transgranular (lattice) diffusion of Ge in fcc Rh; RPBE (remark: the same calculation in r2SCAN missed its lab check); Ge_Rh–V_Rh pair migration barrier 1.37 eV